Task: estimate the rev-vdW-DF2 result for the reaction CCHCHC(CH)CHC* → CCHCHCCHC* + CH* on Ru(0001).
Answer: r‡(C–C), breaking bond 1.93 Å, rigid-slab imaginary frequency at the first-order saddle point, given as a positive number 379 1/cm, net charge on the adsorbate at the saddle point (Bader partitioning) -1.43 e and zero-point energy contribution to the forward activation barrier -0.03 eV

Task: estimate the rev-vdW-DF2 result for the reaction C2* → 2 C* on Ni/Si-terminated NiSi(010) (axes b < a < c) (remark: the surface itself rearranges).
Answer: r‡(C–C), breaking bond 1.99 Å, rigid-slab imaginary frequency at the first-order saddle point, given as a positive number 335 1/cm, net charge on the adsorbate at the saddle point (Bader partitioning) -2.88 e and zero-point energy contribution to the forward activation barrier -0.06 eV

Task: estimate the rev-vdW-DF2 result for the elementary step chain-C6* → CCCC* + C2* on Al3Ti(110) (Al termination) (chain-C6: a chain of bare carbon atoms).
Answer: r‡(C–C), breaking bond 2.13 Å, rigid-slab imaginary frequency at the first-order saddle point, given as a positive number 284 1/cm, net charge on the adsorbate at the saddle point (Bader partitioning) -6.57 e and zero-point energy contribution to the forward activation barrier -0.05 eV

Task: estimate the rev-vdW-DF2 result for the C2H5* fragmentation step giving CH3* + CH2* on an Rh(111) slab.
Answer: r‡(C–C), breaking bond 1.99 Å, rigid-slab imaginary frequency at the first-order saddle point, given as a positive number 485 1/cm, net charge on the adsorbate at the saddle point (Bader partitioning) -0.20 e and zero-point energy contribution to the forward activation barrier -0.13 eV

Q: What does rev-vdW-DF2 give for the dissociation of CHC* into CH* and C* on Si-terminated C49 TiSi2(021) (lattice parameters a < c < b)?
A: The r‡(C–C), breaking bond is 1.98 Å, the rigid-slab imaginary frequency at the first-order saddle point, given as a positive number is 447 1/cm, the net charge on the adsorbate at the saddle point (Bader partitioning) is -3.04 e and the zero-point energy contribution to the forward activation barrier is -0.06 eV.

Task: estimate the rev-vdW-DF2 result for the elementary step CHC* + * → CH* + C* on Ni(111).
Answer: r‡(C–C), breaking bond 1.96 Å, rigid-slab imaginary frequency at the first-order saddle point, given as a positive number 401 1/cm, net charge on the adsorbate at the saddle point (Bader partitioning) -0.78 e and zero-point energy contribution to the forward activation barrier -0.05 eV

Task: estimate the rev-vdW-DF2 result for the reaction ring-C6* → chain-C6* on Co/Si-terminated CoSi(100) (chain-C6: a chain of bare carbon atoms, ring-C6: a ring of bare carbon atoms) (remark: the surface itself rearranges; the barrier may be too low, as DFT didn't follow the whole path).
Answer: r‡(C–C), breaking bond 1.96 Å, rigid-slab imaginary frequency at the first-order saddle point, given as a positive number 246 1/cm, net charge on the adsorbate at the saddle point (Bader partitioning) -3.23 e and zero-point energy contribution to the forward activation barrier -0.06 eV

Q: What does rev-vdW-DF2 give for the step with initial state cyclo[C(CHC)CHCHCHCH]* and final state CHCHC(CHC)CHCH* on Co (0001)?
A: The r‡(C–C), breaking bond is 2.01 Å, the rigid-slab imaginary frequency at the first-order saddle point, given as a positive number is 401 1/cm, the net charge on the adsorbate at the saddle point (Bader partitioning) is -1.29 e and the zero-point energy contribution to the forward activation barrier is -0.09 eV.

Task: estimate the rev-vdW-DF2 result for the CHCCCH2CHC* fragmentation step giving CCHCH2CC* + CH* on an Ir(111) slab.
Answer: r‡(C–C), breaking bond 2.01 Å, rigid-slab imaginary frequency at the first-order saddle point, given as a positive number 605 1/cm, net charge on the adsorbate at the saddle point (Bader partitioning) -0.92 e and zero-point energy contribution to the forward activation barrier -0.08 eV

Q: What does rev-vdW-DF2 give for CHCHCHCHC(a) → CHCHCHC(a) + CH(a), RhAl(110), Al/Rh termination?
A: The r‡(C–C), breaking bond is 2.39 Å, the rigid-slab imaginary frequency at the first-order saddle point, given as a positive number is 183 1/cm, the net charge on the adsorbate at the saddle point (Bader partitioning) is -1.83 e and the zero-point energy contribution to the forward activation barrier is -0.07 eV.

Q: What does rev-vdW-DF2 give for CH3CH(a) → CH3(a) + CH(a), NiAl(110), Al/Ni termination?
A: The r‡(C–C), breaking bond is 1.96 Å, the rigid-slab imaginary frequency at the first-order saddle point, given as a positive number is 479 1/cm, the net charge on the adsorbate at the saddle point (Bader partitioning) is -1.20 e and the zero-point energy contribution to the forward activation barrier is -0.06 eV.

Task: estimate the rev-vdW-DF2 result for the reaction CHC* → CH* + C* on Si-terminated ZrSi2(021) (axes c < a < b).
Answer: r‡(C–C), breaking bond 2.25 Å, rigid-slab imaginary frequency at the first-order saddle point, given as a positive number 249 1/cm, net charge on the adsorbate at the saddle point (Bader partitioning) -3.11 e and zero-point energy contribution to the forward activation barrier -0.08 eV